Formula & Space group & Case & Functional & Result \\
\hline
La4Ir3RhAu2 & Cm & - & DFT (r2SCAN) & polycrystalline shear wave velocity 1.321 km s⁻¹; elastic Debye temperature θD 155.5 K \\
Rh2Cu2Zn3 & R-3m & Ru substituting for Rh, 12.5% Ru & DFT (LDA) & electronic density of states near the Fermi level (within about 0.4 eV) 0.549 states/eV per atom \\
1T-calcium iodide & - & two-dimensional crystal, 2 layers & MGGAC & conduction band minimum below the vacuum level 2.56 eV \\
MgScIr2Ga2 & P-3m1 & (11-20) surface, 8.7 Å film & DFT (r2SCAN) & electron work function 4.40 eV \\